Q: What does DFT (r2SCAN) give for triclinic indium tantalum oxide In$_2$TaO$_5$ [P$\bar{1}$]?
A: The mass density is 7.61 g/cm³, the energy relative to competing phases is 50 meV/atom and the crystal binding energy relative to isolated atoms is 5.68 eV/atom.

Task: estimate the DFT (r2SCAN) result for orthorhombic aluminum hafnium nitride AlHf$_3$N$_5$ [Cmcm].
Answer: mass density 10.51 g/cm³, energy relative to competing phases 99 meV/atom and crystal binding energy relative to isolated atoms 6.90 eV/atom

Q: What does DFT (r2SCAN) give for monoclinic manganese iron germanide Mn$_3$Fe$_2$Ge [P2/c]?
A: The mass density is 7.66 g/cm³, the energy relative to competing phases is 96 meV/atom, the crystal binding energy relative to isolated atoms is 3.82 eV/atom and the DOS at E$_F$ is 0.58 per eV per atom.

Q: What does DFT (r2SCAN) give for TiV2Al [F-43m]?
A: The mass density is 4.83 g/cm³, the energy relative to competing phases is 35 meV/atom, the crystal binding energy relative to isolated atoms is 4.65 eV/atom and the DOS at E$_F$ is 0.83 per eV per atom.